GGA-PBEsol predicts that a Ru2CaGeAs(100) slab (#107) (4.2 Å film) has a surface energy γ of 1.72 J m⁻².
HISS predicts that a CuAg2SbSe4(100) slab (#121) (11.5 Å film) (remark: doubtful: it includes the strain energy of another functional's geometry) has a surface energy γ of 0.60 J m⁻².